{"compound": "cubic LiNiGa2", "space_group": "Fm-3m", "system": "lattice parameters set to LiPtGa2 values", "method": "r2SCAN", "density of states N(E) averaged over approximately E_F ± 0.2 eV [states/eV per atom]": 0.300, "average Fermi velocity [10⁵ m/s]": 8.444, "maximum spin magnetic moment on a single atom [Bohr magnetons]": 0.000}
{"compound": "triclinic ordered Sb2Se0.5Te2.5", "space_group": "P1", "system": "under biaxial strain of +1% in the (100) plane", "method": "r2SCAN+D3(BJ)", "lattice parameter a [Å]": 4.220, "b [Å]": 7.408, "c lattice constant [Å]": 10.62, "D_calc [g/cc]": 6.197, "average nearest-neighbor distance [Å]": 2.953, "smallest first-neighbour distance of antimony [Å]": 2.764}
{"compound": "Mn6ZrO8", "space_group": "R-3m", "method": "PBE+U", "mean atomic volume [A^3/atom]": 12.3}
{"compound": "rhombohedral CdMn2ZnTe4", "space_group": "R3m", "system": "under uniaxial strain of -0.8% in the [11-20] direction", "method": "PW91", "magnetization M [Bohr magnetons per atom]": 1.25}
{"compound": "Ti4NbN5", "space_group": "R-3m", "system": "+0.8% uniaxial strain along [0001]", "method": "PBEsol", "density of states N(E) averaged over approximately E_F ± 0.2 eV [states/eV per atom]": 0.424, "strain energy per atom [meV atom⁻¹]": 0.648, "axial stress under uniaxial loading (tensile positive) [GPa]": 2.988}
{"compound": "monoclinic ordered In0.5Ga0.5N", "space_group": "Cm", "system": "under uniaxial strain of +3% in the [100] direction", "method": "PBE", "lattice parameter a [Å]": 12.86, "b [Å]": 3.371, "c lattice constant [Å]": 5.921, "D_calc [g/cc]": 6.293, "average nearest-neighbor distance [Å]": 2.031, "smallest first-neighbour distance of indium [Å]": 2.141}
{"compound": "tetragonal YPt2Ga2", "space_group": "I4/mmm", "system": "under biaxial strain of -4.5% in the (110) plane", "method": "PBE", "lattice parameter a [Å]": 4.293, "c lattice constant [Å]": 10.28, "D_calc [g/cc]": 10.96, "average nearest-neighbor distance [Å]": 2.626, "smallest first-neighbour distance of yttrium [Å]": 3.069, "longest Y bond length in the first coordination shell [Å]": 3.490}
{"compound": "tetragonal Rh2Cu", "space_group": "I4/mcm", "system": "under biaxial strain of +1.5% in the (100) plane", "method": "WC", "density of states N(E) averaged over approximately E_F ± 0.2 eV [states/eV per atom]": 1.542, "spin polarization near the Fermi level [%]": -7.79, "maximum spin magnetic moment on a single atom [Bohr magnetons]": 0.753}
{"compound": "vacancy-ordered double perovskite Rb2SnBr6", "space_group": "Fm-3m", "method": "SevenNet-0 (machine-learned potential)", "E_f [eV per atom]": -1.35}
{"compound": "Ni8PI", "space_group": "P-4", "system": "on the lattice of Pd8PI", "method": "PBE", "average nearest-neighbor distance [Å]": 2.320, "mean first-shell distance ⟨R⟩ for the Ni site [Å]": 2.276}
{"compound": "cubic caesium aluminate (CsAlO2)", "space_group": "Fd-3m", "method": "WC", "B_0 [GPa]": 98}
{"compound": "perovskite sodium magnesium trifluoride", "space_group": "Pnma", "system": "under uniaxial strain of +3% in the [100] direction", "method": "r2SCAN", "calculated energy gap [eV]": 7.86}
{"compound": "tetragonal ordered Hf0.5Zr0.5O2", "space_group": "P-4m2", "system": "shear strain of +3.6% between the [001] and [110] directions", "method": "PBEsol", "remark": "without LO-TO splitting", "maximum zone-center phonon frequency (no LO-TO splitting) [cm^-1]": 657}
{"compound": "wurtzite indium monoantimonide", "method": "HSE06", "calculated min. direct gap [eV]": 0.295, "lab value": "InSb (zincblende, F-43m): band gap = 0.17 eV (300 K)"}
{"compound": "orthorhombic InGaPSb", "space_group": "Pmm2", "system": "under biaxial strain of +1.2% in the (100) plane", "method": "PBE", "strain energy per atom [meV atom⁻¹]": 2.720, "half-trace of the in-plane stress tensor (compression negative) [GPa]": 1.312}
{"compound": "monoclinic Li3CoAs2O8", "space_group": "P2_1/c", "method": "PBE+U", "lattice parameter a [Å]": 4.904, "b [Å]": 9.512, "c lattice constant [Å]": 7.956, "∠(a, c) of the conventional cell [degrees]": 123.2}
{"compound": "hexagonal Zr2CrN", "space_group": "P6_3/mmc", "method": "PBEsol", "magnetization M [Bohr magnetons per atom]": 0.49}
{"compound": "hexagonal trisilicon tetranitride (Si3N4)", "space_group": "P6_3/m", "system": "at a pressure of 15 GPa, P63 starting geometry", "method": "PBEsol", "calculated energy gap [eV]": 4.34, "lab value": "Si3N4 (amorphous) at ambient pressure: band gap = 5.0 eV (approximate value)"}
{"compound": "Sn3GeC2", "space_group": "Imm2", "method": "PET-MAD-S 1.6 (machine-learned potential)", "minimum optical phonon frequency ω_min at the Γ point (imaginary modes negative) [cm^-1]": 46.05}
{"compound": "tetragonal Fe2IrPd", "space_group": "P4/mmm", "system": "biaxially strained by +1.6% in the (001) plane, cell otherwise fixed", "method": "RPBE", "remark": "doubtful: the average over energy may be far from the value at the Fermi level itself, and can even change the other way", "density of states N(E) averaged over approximately E_F ± 0.4 eV [states/eV per atom]": 0.759}
{"compound": "tetragonal ordered Zr0.5Ti0.5N", "space_group": "P4/mmm", "method": "LAK", "mean atomic volume [A^3/atom]": 11.2}
{"compound": "hexagonal AlB3N4", "space_group": "P-6m2", "system": "at 4 gigapascals", "method": "LDA", "calculated min. direct gap [eV]": 3.446}
{"compound": "Ru4Ge3Si", "space_group": "R3", "method": "PBE", "Hill shear modulus [GPa]": 85.42, "Young's modulus (Voigt–Reuss–Hill average) [GPa]": 221.5, "single-crystal elastic constant C11 [GPa]": 317.6, "single-crystal elastic constant C12 [GPa]": 124.0, "single-crystal elastic constant C13 [GPa]": 101.5, "single-crystal elastic constant C33 [GPa]": 344.8}
{"compound": "hexagonal TaPbS2", "space_group": "P6_3/mmc", "method": "r2SCAN", "density of states N(E) averaged over approximately E_F ± 0.2 eV [states/eV per atom]": 0.308}